Simulation summary

When Ba$_3$In$_2$O$_6$ (space group I4/mmm, no. 139) is calculated with G0W0 from r2SCAN, the complexity factor of the electrons by G0W0 is 1.1, the electron mass by G0W0, in the lightest direction is 0.28 mₑ, the electron mass by G0W0, in the heaviest direction is 0.80 mₑ, the assured complexity factor of the electrons by G0W0 is 1.1 and the assured density-of-states mass of the electrons by G0W0 is 0.37 mₑ.
When Ag$_2$P$_2$Si (space group I$\bar{4}$2d, no. 122) is calculated with G0W0 from r2SCAN, the complexity factor of the electrons by G0W0 is 2.4, the electron mass by G0W0, in the lightest direction is 0.14 mₑ, the electron mass by G0W0, in the heaviest direction is 0.85 mₑ, the assured complexity factor of the electrons by G0W0 is 2.4 and the assured density-of-states mass of the electrons by G0W0 is 0.36 mₑ.